First-principles data

compound	symmetry	case	method	remark	effective mass of electrons [m₀]
Al3PAs2	I-4m2	-	PBEsol+D3	doubtful	0.31
TiSi<sub>4</sub>C<sub>5</sub>	#82	-	r2SCAN	-	0.92
CaRuO<sub>4</sub>	#88	-	mTASK	-	2.90
NaRbBi2S4	C2	-	TASK	-	0.51
HgPbS<sub>2</sub>	#8	-	PBEsol+U	doubtful	0.30
Sr<sub>2</sub>ScAgO<sub>4</sub>	#123	-	TASK	-	1.28
Ba2Sr2AsSbCl2	P2/m	-	TASK	-	0.48
K<sub>2</sub>ZnO<sub>2</sub>	#139	-	OFR2	-	0.62
ZnAl<sub>2</sub>SnN<sub>4</sub>	#82	-	r2SCAN	-	0.23
AlVO<sub>4</sub>	#216	-	OFR2	-	3.34
Cs<sub>3</sub>AgBr<sub>2</sub>	#139	-	r2SCAN	-	0.45
Rb<sub>2</sub>Li<sub>2</sub>PbO<sub>4</sub>	#12	-	PBEsol	-	0.41
Ag2GeMoN4	I-4	-	SOGGA	doubtful: the gap is so narrow that the bands may be inverted	0.66
In<sub>2</sub>Ga<sub>4</sub>PSb<sub>5</sub>	#156	-	HSE06	doubtful: the gap is so narrow that the bands may be inverted	0.05
Ba<sub>3</sub>Sr<sub>2</sub>SnS<sub>6</sub>	#5	-	r2SCAN+rVV10+SOC	doubtful	0.46
K<sub>2</sub>Ba<sub>2</sub>BiSb	#115	1 + 1 superlattice	AM05	-	0.21
Mg<sub>3</sub>In<sub>2</sub>Se<sub>6</sub>	#146	-	PBEsol+D3	-	0.14
Sr4MgCdP2As2	Pm	-	PBEsol	-	0.26
MgCdZn<sub>3</sub>Se<sub>5</sub>	#160	-	BLYP	-	0.09
Ba<sub>3</sub>NF<sub>3</sub>	#221	-	PBEsol	-	0.46
LiMgTlO<sub>3</sub>	#44	-	r2SCAN+rVV10	-	0.26
TlIn<sub>2</sub>H<sub>3</sub>F<sub>6</sub>	#12	-	PBEsol	-	0.58
CaSn<sub>2</sub>S<sub>3</sub>	#139	-	MN15-L	doubtful: the gap is so narrow that the bands may be inverted	0.18
LuZrTaO6	P42nm	-	r2SCAN	-	1.62
CsTlGeCl<sub>5</sub>Br	#44	-	r2SCAN	-	0.54
LiN<sub>3</sub>	#166	-	LDA	-	1.40
Ag<sub>2</sub>MgI<sub>4</sub>	#111	-	r2SCAN	-	0.27
Sr<sub>2</sub>SnO<sub>3</sub>Se	#40	-	PBEsol	-	0.33
MgGeZn<sub>2</sub>SO<sub>3</sub>	#25	-	PBEsol	doubtful	0.76
GaAl<sub>2</sub>P<sub>2</sub>Sb	#119	-	rSCAN	-	0.35
Sb<sub>3</sub>AsO<sub>4</sub>F<sub>4</sub>	#1	-	rVV10	-	0.87
Rb<sub>2</sub>AgSb	#63	-	r2SCAN+D4	-	0.51